beta-SiC, +1.5% biaxial strain in the (110) plane by EDIP (force field) => strain energy 7.095 meV/atom, avg. in-plane stress (+ = tension) 7.194 GPa
Ni9Mo2Ti in R3m by GGA-PBEsol => calculated electronic band gap 0.00 eV